According to r²SCAN, Sb replacing P (Sb_P) in iron(II) pyrophosphate (space group C2/m) (on 1 of 6 sublattice sites) has a M_tot per cell of 24 μB and a largest local magnetic moment (spin contribution) of 3.609 μB.
At the PBEsol level, Au replacing Ga (Au_Ga) in gallium(III) nitride (5.56% Au doping) shows a M_tot per cell of 2 μB and a largest local magnetic moment (spin contribution) of 0.475 μB.
At the r²SCAN+D3(BJ)-ATM level, Sb replacing Se (Sb_Se) (4-fold site) in CaY2Se4 (space group P2/m) (on 1 of 16 sublattice sites) shows a M_tot per cell of 1 μB and a largest local magnetic moment (spin contribution) of 0.436 μB.
According to r²SCAN, Sn substituting for V in LiVSe2 (space group R3m) (1 in 7) has a M_tot per cell of 11 μB and a largest local magnetic moment (spin contribution) of 2.007 μB.